DFT results

compound; space group; case; theory; remark; computed minimum direct band gap [eV]; measured
trigonal BiTeI (bismuth telluride iodide); P3m1, #156; atomically thin sheet, 1 monolayer; r2SCAN+D3(BJ); -; 2.229; bulk BiTeI (P-3m1): band gap 0.38 eV
thortveitite-type magnesium pyroarsenate; -; (110)-oriented surface, t_film = 5.1 Å; revTPSS; doubtful: the cells may differ in a second way, such as a distortion that only some of them made, so their differences needn't come from the stated change; 3.760; -